At the DFT (PBEsol) level, the (11-20) surface plane of BaAuSn [P-6m2] (12.2 Å thick film) shows a γ_surf of 0.75 J/m^2.
At the hybrid DFT (HSE06) level, the (100) surface of TlHF2 [I4/mcm] (14.6 Å film) shows a γ_surf of 0.12 J/m^2.
According to DFT (r2SCAN), the (0 1 0) surface plane of CdZn2Se3 [Cc] (12.3 Å thick film) has a γ_surf of 0.39 J/m^2.
According to DFT (PBEsol), the (11-20) surface plane of SrAuAs [P63/mmc] (8.9 Å thick film) has a γ_surf of 0.87 J/m^2.